- Ni3Cu3Se5S (space group No. 156): PBEsol density 6.264 g/cm³, mean distance to the nearest neighbour 2.301 Å, lattice constant a 3.725 Å, lattice constant c 17.50 Å, mean distance from S to its 4 nearest neighbours 2.244 Å, mean distance from Se to its 4 nearest neighbours 2.358 Å